Simulation summary

Calculations on a Cl substitutional on O (ClO) (6-fold site) in Sr2HfRuO6 in I4/m (Cl doping level: 16.7%) with PBEsol (remark: doubtful) yield a density of states within about 0.4 eV of the Fermi level of 0.283 states/eV per atom and a spin polarisation near the Fermi level of -50.72 %.
Calculations on a neutral vacancy on the W sublattice (VW) (next to 3 Se and 3 Te) in W2Mo2SeTe7 in P3m1 (pure-element reservoirs, 36-atom supercell) with SevenNet-l3i5 (machine-learned potential) (remark: doubtful: it includes the strain energy of another functional's geometry) yield a formation energy of 1.95 eV.